Task: estimate the MACE-MPA-0 (machine-learned potential) result for the Co-Au-Sn compound CoAuSn8 [C222, #21].
Answer: isotropic shear modulus μ (Hill approximation) 17.54 GPa and E_VRH 47.66 GPa